Simulation summary

ωB97X-D3(BJ) run on gaseous Zr(NHSiH2NHSiH2N(CH3)2)(N(CH3)2)3 finished: electric dipole magnitude = 2.69 D
scalar-relativistic r²SCAN run on vanadium–silver neutral-atom pair in isolation, most stable electronic state found, plus sign indicates excess positive charge on the Ag side finished: dipole moment at a separation of 0.6 Å = -3.35 D, dipole moment at a separation of 0.7 Å = -2.71 D, dipole moment at a separation of 0.8 Å = -2.64 D, dipole moment at a separation of 0.9 Å = -2.91 D, dipole moment at a separation of 1 Å = -3.22 D, dipole moment at a separation of 1.1 Å = -3.40 D
PBE0-D3(BJ) run on gaseous Cu(acac)(CNMe), CNMe: methyl isocyanide, acac: acetylacetonato finished: dipole moment of the molecule, μ = 4.55 D, HOMO energy level = -5.73 eV, calculated ΔE_HOMO-LUMO = 5.19 eV, ZPE correction to the electronic energy = 419.8 kJ mol⁻¹, S° at T = 298 K = 489 J/(mol K), harmonic wavenumber of the strongest infrared band = 2293 cm⁻¹
PBE0-D3(BJ) run on gaseous HBr finished: static dipole moment = 0.82 D, HOMO energy level = -8.75 eV, calculated E_LUMO − E_HOMO = 8.07 eV, zero-point correction = 15.9 kJ mol⁻¹, standard-state entropy at 298 K = 199 J/(mol K)
ωB97X-D3(BJ) run on gaseous Hf(OB(OSiH3)2)(CH3O)3 finished: electric dipole magnitude = 3.54 D
ωB97M-V without VV10//ωB97X-D3(BJ) run on gaseous RuCl(CO), name: carbonylchlororuthenium (remark: a ground state's spin is unsure) finished: permanent dipole moment (PDM) = 3.46 D
PBE0-D3(BJ) run on gaseous TiCl3(NHMe) finished: dipole moment of the molecule, μ = 3.56 D, HOMO energy level = -8.00 eV, calculated ΔE_HOMO-LUMO = 5.03 eV, ZPE correction to the electronic energy = 151.9 kJ mol⁻¹, S° at T = 298 K = 410 J/(mol K), harmonic wavenumber of the strongest infrared band = 504 cm⁻¹
ωB97M-V without VV10//ωB97X-D3(BJ) run on gaseous Pt(MeCp)Me2, name: dimethyl(methylcyclopentadienyl)platinum finished: permanent dipole moment (PDM) = 2.76 D